First-principles data

Task: estimate the r²SCAN+rVV10 result for non-crystalline silver-germanium-silicon-sulfur (20 at.% Ag, 12 at.% Ge, 11 at.% Si and 57 at.% S) (remark: a learned potential made the glass).
Answer: harmonic lattice specific heat CV at 100 K 0.262 kJ/(kg K), harmonic lattice specific heat CV at 150 K 0.334 kJ/(kg K), harmonic lattice specific heat CV at 200 K 0.380 kJ/(kg K), harmonic lattice specific heat CV at 250 K 0.409 kJ/(kg K), harmonic lattice specific heat CV at 300 K 0.427 kJ/(kg K) and harmonic lattice specific heat CV at 400 K 0.449 kJ/(kg K)

Q: What does r²SCAN+rVV10 give for non-crystalline arsenic-antimony-selenium (11 at.% As, 10 at.% Sb and 79 at.% Se) (remark: a learned potential made the glass)?
A: The harmonic lattice specific heat CV at 500 K is 0.296 kJ/(kg K) and the harmonic lattice specific heat CV at 600 K is 0.298 kJ/(kg K).

Task: estimate the r²SCAN result for amorphous cobalt-tantalum-boron (77 at.% Co, 12 at.% Ta and 11 at.% B) (remark: a learned potential made the glass).
Answer: harmonic lattice specific heat CV at 500 K 0.350 kJ/(kg K) and harmonic lattice specific heat CV at 600 K 0.354 kJ/(kg K)

Q: What does r²SCAN give for amorphous cobalt-tungsten-boron (75 at.% Co, 5 at.% W and 20 at.% B) (remark: a learned potential made the glass)?
A: The harmonic lattice specific heat CV at 500 K is 0.423 kJ/(kg K) and the harmonic lattice specific heat CV at 600 K is 0.431 kJ/(kg K).

Task: estimate the r²SCAN+rVV10 result for non-crystalline B₁₉.₈Si₁₉.₈O₄₂.₂N₁₈.₁ (remark: a learned potential made the glass; the cells have voids).
Answer: harmonic lattice specific heat CV at 500 K 1.08 kJ/(kg K) and harmonic lattice specific heat CV at 600 K 1.16 kJ/(kg K)

Q: What does r²SCAN give for amorphous molybdenum-tungsten-boron (54 at.% Mo, 6 at.% W and 40 at.% B) (remark: a learned potential made the glass)?
A: The harmonic lattice specific heat CV at 100 K is 0.143 kJ/(kg K), the harmonic lattice specific heat CV at 150 K is 0.202 kJ/(kg K), the harmonic lattice specific heat CV at 200 K is 0.243 kJ/(kg K), the harmonic lattice specific heat CV at 250 K is 0.273 kJ/(kg K), the harmonic lattice specific heat CV at 300 K is 0.295 kJ/(kg K) and the harmonic lattice specific heat CV at 400 K is 0.322 kJ/(kg K).

Q: What does r²SCAN+rVV10 give for non-crystalline germanium-antimony-tellurium (14 at.% Ge, 36 at.% Sb and 50 at.% Te) (remark: a learned potential made the glass)?
A: The harmonic lattice specific heat CV at 100 K is 0.175 kJ/(kg K), the harmonic lattice specific heat CV at 150 K is 0.193 kJ/(kg K), the harmonic lattice specific heat CV at 200 K is 0.201 kJ/(kg K), the harmonic lattice specific heat CV at 250 K is 0.205 kJ/(kg K), the harmonic lattice specific heat CV at 300 K is 0.207 kJ/(kg K) and the harmonic lattice specific heat CV at 400 K is 0.209 kJ/(kg K).

Q: What does r²SCAN give for amorphous tungsten-zinc (62 at.% W and 38 at.% Zn) (remark: a learned potential made the glass; some cells are partly ordered)?
A: The harmonic lattice specific heat CV at 100 K is 0.124 kJ/(kg K), the harmonic lattice specific heat CV at 150 K is 0.150 kJ/(kg K), the harmonic lattice specific heat CV at 200 K is 0.162 kJ/(kg K), the harmonic lattice specific heat CV at 250 K is 0.168 kJ/(kg K), the harmonic lattice specific heat CV at 300 K is 0.171 kJ/(kg K) and the harmonic lattice specific heat CV at 400 K is 0.175 kJ/(kg K).

Task: estimate the r²SCAN+rVV10 result for non-crystalline SiC₀.₁₅₆N₀.₄₀₆ (ρ = 2.445 g/cm³) (remark: a learned potential made the glass).
Answer: harmonic lattice specific heat CV at 100 K 0.228 kJ/(kg K), harmonic lattice specific heat CV at 150 K 0.396 kJ/(kg K), harmonic lattice specific heat CV at 200 K 0.536 kJ/(kg K), harmonic lattice specific heat CV at 250 K 0.646 kJ/(kg K), harmonic lattice specific heat CV at 300 K 0.732 kJ/(kg K) and harmonic lattice specific heat CV at 400 K 0.850 kJ/(kg K)

Task: estimate the r²SCAN+rVV10 result for non-crystalline germanium-silicon-selenium (37 at.% Ge, 18 at.% Si and 45 at.% Se) (remark: a learned potential made the glass).
Answer: harmonic lattice specific heat CV at 500 K 0.358 kJ/(kg K) and harmonic lattice specific heat CV at 600 K 0.361 kJ/(kg K)

Q: What does r²SCAN give for amorphous cobalt-niobium-silicon (65 at.% Co, 20 at.% Nb and 15 at.% Si) (remark: a learned potential made the glass)?
A: The harmonic lattice specific heat CV at 100 K is 0.215 kJ/(kg K), the harmonic lattice specific heat CV at 150 K is 0.292 kJ/(kg K), the harmonic lattice specific heat CV at 200 K is 0.334 kJ/(kg K), the harmonic lattice specific heat CV at 250 K is 0.357 kJ/(kg K), the harmonic lattice specific heat CV at 300 K is 0.371 kJ/(kg K) and the harmonic lattice specific heat CV at 400 K is 0.386 kJ/(kg K).

Q: What does r²SCAN+rVV10 give for non-crystalline IZO (In:Zn = 67:33) (remark: a learned potential made the glass)?
A: The harmonic lattice specific heat CV at 500 K is 0.446 kJ/(kg K) and the harmonic lattice specific heat CV at 600 K is 0.457 kJ/(kg K).

Q: What does r²SCAN+rVV10 give for amorphous Hf53Al34Sr13 oxynitride with 46% N (remark: a learned potential made the glass)?
A: The harmonic lattice specific heat CV at 100 K is 0.132 kJ/(kg K), the harmonic lattice specific heat CV at 150 K is 0.195 kJ/(kg K), the harmonic lattice specific heat CV at 200 K is 0.247 kJ/(kg K), the harmonic lattice specific heat CV at 250 K is 0.288 kJ/(kg K), the harmonic lattice specific heat CV at 300 K is 0.319 kJ/(kg K) and the harmonic lattice specific heat CV at 400 K is 0.360 kJ/(kg K).

Q: What does r²SCAN+rVV10 give for non-crystalline Sn₂₅.₈Zr₃.₈In₃.₁Zn₁.₇O₆₅.₆ (remark: a learned potential made the glass)?
A: The harmonic lattice specific heat CV at 500 K is 0.452 kJ/(kg K) and the harmonic lattice specific heat CV at 600 K is 0.467 kJ/(kg K).

Q: What does r²SCAN+rVV10 give for amorphous Sn80In20 oxide (remark: a learned potential made the glass)?
A: The harmonic lattice specific heat CV at 100 K is 0.156 kJ/(kg K), the harmonic lattice specific heat CV at 150 K is 0.233 kJ/(kg K), the harmonic lattice specific heat CV at 200 K is 0.293 kJ/(kg K), the harmonic lattice specific heat CV at 250 K is 0.338 kJ/(kg K), the harmonic lattice specific heat CV at 300 K is 0.370 kJ/(kg K) and the harmonic lattice specific heat CV at 400 K is 0.412 kJ/(kg K).

Task: estimate the r²SCAN+rVV10 result for non-crystalline Pb₁₅.₆W₁₃.₆Te₄.₈O₆₆ (remark: a learned potential made the glass; the cells have voids).
Answer: harmonic lattice specific heat CV at 500 K 0.302 kJ/(kg K) and harmonic lattice specific heat CV at 600 K 0.311 kJ/(kg K)

Q: What does r²SCAN+rVV10 give for non-crystalline Ta₂₁.₂Hf₅.₁Zr₃.₆O₇₀.₂ (remark: a learned potential made the glass)?
A: The harmonic lattice specific heat CV at 500 K is 0.356 kJ/(kg K) and the harmonic lattice specific heat CV at 600 K is 0.369 kJ/(kg K).

Task: estimate the r²SCAN+rVV10 result for non-crystalline Si₀.₆₄N₀.₃₆:H (50 at.% H, ρ = 1.859 g/cm³) (remark: a learned potential made the glass).
Answer: harmonic lattice specific heat CV at 500 K 1.36 kJ/(kg K) and harmonic lattice specific heat CV at 600 K 1.48 kJ/(kg K)

Q: What does r²SCAN+rVV10 give for non-crystalline Si₂₄.₆B₅.₃Y₅.₃O₆₄.₉ (remark: a learned potential made the glass)?
A: The harmonic lattice specific heat CV at 500 K is 0.871 kJ/(kg K) and the harmonic lattice specific heat CV at 600 K is 0.927 kJ/(kg K).

Q: What does r²SCAN+rVV10 give for amorphous Si61B39 at 2.450 g/cm³ (remark: a learned potential made the glass)?
A: The harmonic lattice specific heat CV at 500 K is 1.01 kJ/(kg K) and the harmonic lattice specific heat CV at 600 K is 1.05 kJ/(kg K).

Task: estimate the r²SCAN+rVV10 result for amorphous Ta54Nb46 oxide (remark: a learned potential made the glass; the cells have voids).
Answer: harmonic lattice specific heat CV at 100 K 0.152 kJ/(kg K), harmonic lattice specific heat CV at 150 K 0.225 kJ/(kg K), harmonic lattice specific heat CV at 200 K 0.282 kJ/(kg K), harmonic lattice specific heat CV at 250 K 0.325 kJ/(kg K), harmonic lattice specific heat CV at 300 K 0.357 kJ/(kg K) and harmonic lattice specific heat CV at 400 K 0.400 kJ/(kg K)

Task: estimate the r²SCAN+rVV10 result for non-crystalline antimony-tellurium-selenium (40 at.% Sb, 8 at.% Te and 52 at.% Se) (remark: a learned potential made the glass).
Answer: harmonic lattice specific heat CV at 100 K 0.195 kJ/(kg K), harmonic lattice specific heat CV at 150 K 0.221 kJ/(kg K), harmonic lattice specific heat CV at 200 K 0.232 kJ/(kg K), harmonic lattice specific heat CV at 250 K 0.238 kJ/(kg K), harmonic lattice specific heat CV at 300 K 0.242 kJ/(kg K) and harmonic lattice specific heat CV at 400 K 0.245 kJ/(kg K)

Task: estimate the r²SCAN+rVV10 result for amorphous Ge36Sn5Te59 (remark: a learned potential made the glass).
Answer: harmonic lattice specific heat CV at 100 K 0.186 kJ/(kg K), harmonic lattice specific heat CV at 150 K 0.208 kJ/(kg K), harmonic lattice specific heat CV at 200 K 0.218 kJ/(kg K), harmonic lattice specific heat CV at 250 K 0.223 kJ/(kg K), harmonic lattice specific heat CV at 300 K 0.226 kJ/(kg K) and harmonic lattice specific heat CV at 400 K 0.228 kJ/(kg K)

Q: What does r²SCAN give for amorphous Co77Ta15Cr8 (remark: a learned potential made the glass; some cells are partly ordered)?
A: The harmonic lattice specific heat CV at 100 K is 0.187 kJ/(kg K), the harmonic lattice specific heat CV at 150 K is 0.247 kJ/(kg K), the harmonic lattice specific heat CV at 200 K is 0.276 kJ/(kg K), the harmonic lattice specific heat CV at 250 K is 0.292 kJ/(kg K), the harmonic lattice specific heat CV at 300 K is 0.302 kJ/(kg K) and the harmonic lattice specific heat CV at 400 K is 0.312 kJ/(kg K).